DFT results

Within DFT (r2SCAN), MgRuPtGa (Pmmm) is found to have a plasma frequency of 5.25 eV, a rms Fermi velocity of 7.02 ×10⁵ m/s, a resistivity times mean free path of 13.0 ×10⁻¹⁶ Ω m², a lowest plasma frequency of 3.82 eV, a highest plasma frequency of 5.97 eV and a resistivity times mean free path along best axis of 10.5 ×10⁻¹⁶ Ω m². MnCo5Ga2 (I4/mmm) was studied in DFT (r2SCAN), where its plasma frequency equals 4.91 eV, its rms Fermi velocity equals 6.35 ×10⁵ m/s, its resistivity times mean free path equals 13.6 ×10⁻¹⁶ Ω m², its lowest plasma frequency equals 4.69 eV, its highest plasma frequency equals 5.02 eV and its resistivity times mean free path along best axis equals 12.9 ×10⁻¹⁶ Ω m².